| formula | system | theory | remark | isotropic hf interaction constant a of ⁶⁹Ga [MHz] | dipolar hyperfine coupling T(⁶⁹Ga) (A∥ = A_iso + 2T) [MHz] |
|---|---|---|---|---|---|
| wurtzite GaN | Sc-for-Ga substitution next to a Ga vacancy, charge -1, spin 1, about Cs symmetry, nucleus: Ga with 4 N at 1.92 to 1.94 Å, 1.93 Å from the atom with the most spin, mean of 2 alike | hybrid DFT (HSE06) | the isotropic part lacks core polarization | -48.4 | 1.72 |